| formula | symmetry | system | theory | remark | isotropic hyperfine constant a_iso of bismuth-209 [MHz] | anisotropic ²⁰⁹Bi hyperfine constant b (A∥ = a + 2b) [MHz] |
|---|---|---|---|---|---|---|
| bixbyite In₂O₃ | Ia-3, no. 206 | Bi_In, charge +1, spin 1/2, on the In site with 6 O at a mean 2.19 Å, about C2 symmetry, nucleus: Bi with 6 O at 2.17 to 2.25 Å, part of the defect and with the most spin | hybrid DFT (HSE06) | the isotropic part lacks core polarization | 26345 | 10.5 |